## Zr4CuHg (P4/mmm, no. 123)
vdW-DF-cx results
calculated band gap: 0.00 eV